At the r²SCAN level, gallium aluminum indium nitride (GaAlInN3) (#9) shows a mean Al–neighbor distance (4 nearest neighbors) of 1.898 angstrom and a mean In–neighbor distance (4 nearest neighbors) of 2.152 angstrom.
At the r²SCAN level, lead dioxide (100) (#12) (7.8 Å film) shows an electron affinity of 7.08 eV.
According to r²SCAN0, an arsenic substitutional on tellurium in Ag2ZnSnS3Te (#1) (1 in 4) (remark: doubtful) has a calculated largest spacing between adjacent energy levels near the Fermi level of 1.647 eV and a calculated electronic gap between occupied and empty levels of 1.647 eV.
According to GGA-PBEsol, the (110) surface of NiCuTe (F-43m) (6.1 Å film) has a mean distance to the closest neighbouring atom of 2.412 angstrom, a slab thickness d between the centres of the outermost atoms of 4.466 angstrom and a minimum distance between any two atoms of 2.352 angstrom.
At the r²SCAN+D3(BJ)-ATM level, potassium sodium mercury arsenide (K2Na2HgAs2) (#166) shows a volume of 32.6 Å^3/atom.
At the GGA-PBEsol level, Pb2Sn4Zn2SeS7 (#1) shows a conduction-band effective mass of 0.27 mₑ.
At the r²SCAN level, a lithium substitutional on magnesium in intermetallic Cs2SrMgBi2 (#115) (1 in 4) shows a lattice parameter a of 5.441 angstrom, a c of 9.093 angstrom, a mean dopant–neighbour distance over the 4 closest atoms of 3.340 angstrom and a relative change in mean atomic volume of 0.886 %.
At the r²SCAN level, a two-dimensional (2D) nanosheet of uranyl metaborate shows an ionization potential (IP) of 8.26 eV.